compound; space group; case; functional; remark; surface energy per unit area [J m⁻²]
RhIr3(100); I4/mmm; 5.7 Å thick film; MACE-MPA-0 (machine-learned potential); -; 2.76
AlMo2WN4(11-20); P3m1; 4.4 Å thick film; PBEsol; -; 1.62
WMo; Fd-3m; (111) surface, 3.6 Å film; r2SCAN+SOC; -; 3.71
BiInAu(11-20); P63mc; 6.7 Å thick film; rev-vdW-DF2; doubtful: it includes the strain energy of another functional's geometry; 0.56
ZnAg5Mg4(110); P4/mmm; 4.6 Å thick film; r2SCAN+SOC; doubtful: it includes the strain energy of another functional's geometry; 0.89
Ag3PTe4; Pmn21; (100) surface, 8.7 Å film; r2SCAN+SOC; doubtful: it includes the strain energy of another functional's geometry; 0.22
CuNi2(010); C2/c; 8.6 Å thick film; PBEsol; -; 2.15
Ru2MnAs(110); Fm-3m; 4.2 Å thick film; PET-OMat-S (machine-learned potential); -; 1.48